Calculated properties

According to LDA, Ge substituting for B in Mg3BN3 in P63/mmc (1 in 8) (remark: doubtful: the moment doesn't fit the electron count, so bands are partly filled on this k-mesh) has a total spin magnetic moment of the cell of 0.876 Bohr magnetons and a maximum site-projected spin moment of 0.193 Bohr magnetons. According to PBEsol, the neutral Vac(Ga) defect in CuGaBr4 in I-4, tetragonal (30 atoms per supercell) has a total spin magnetic moment of the cell of 3 Bohr magnetons and a maximum site-projected spin moment of 0.284 Bohr magnetons. At the PBEsol level, the Sn(Co) defect in double perovskite Sr2CoNbO6 in Fm-3m, cubic (1/4 substitution) (remark: doubtful: two programs disagree under PBEsol) shows a total spin magnetic moment of the cell of 0.073 Bohr magnetons. According to PBEsol, the C(O) defect (site 3 of 8) in SiO2 in P1, triclinic (1/32 substitution) has a total spin magnetic moment of the cell of 2 Bohr magnetons and a maximum site-projected spin moment of 1.000 Bohr magnetons. At the LDA level, Sc substituting for Cr in CrMnO4 in Cmcm (1 in 6) (remark: not the ground state) shows a total spin magnetic moment of the cell of 27 Bohr magnetons and a maximum site-projected spin moment of 4.069 Bohr magnetons. At the r2SCAN level, a neutral Mg vacancy (site 2 of 2) in Mg2CdZnO4 in P4/mmm (32-atom cell) (remark: doubtful: the moment doesn't fit the electron count, so bands are partly filled on this k-mesh) shows a total spin magnetic moment of the cell of 1 Bohr magnetons and a maximum site-projected spin moment of 0.099 Bohr magnetons. At the r2SCAN level, the neutral Vac(Al) defect in CuAlF6 in R-3, rhombohedral (32 atoms per supercell) shows a total spin magnetic moment of the cell of 5 Bohr magnetons, a maximum site-projected spin moment of 1.207 Bohr magnetons and a median photon energy of the optical transitions of 1.924 eV. At the PBEsol level, the neutral Vac(O) defect (site 1 of 3) in Na4FeO3 in Cc, monoclinic (32 atoms per supercell) (remark: doubtful: the moment doesn't fit the electron count, so bands are partly filled on this k-mesh) shows a total spin magnetic moment of the cell of 15.25 Bohr magnetons and a maximum site-projected spin moment of 3.144 Bohr magnetons. According to PBEsol, the Zn(Ru) defect in Ba2LaRuO6 in R-3, rhombohedral (1/4 substitution) (remark: not the ground state; doubtful) has a total spin magnetic moment of the cell of 8.074 Bohr magnetons. According to r2SCAN+rVV10, the neutral Te(Cd) defect (site 3 of 4) in Cd4Se3Te in Pm, monoclinic (32 atoms per supercell) has a total spin magnetic moment of the cell of 2 Bohr magnetons and a maximum site-projected spin moment of 0.615 Bohr magnetons. According to r2SCAN, the neutral Vac(O) defect (site 1 of 4) in HCuTlSO5 in P21/m, monoclinic (36 atoms per supercell) has a total spin magnetic moment of the cell of 2.001 Bohr magnetons and a maximum site-projected spin moment of 0.707 Bohr magnetons. According to r2SCAN, the neutral Vac(K) defect (6-fold site) in K3Cu2O4 in Cmcm, orthorhombic (36 atoms per supercell) has a total spin magnetic moment of the cell of 2.999 Bohr magnetons and a maximum site-projected spin moment of 0.586 Bohr magnetons.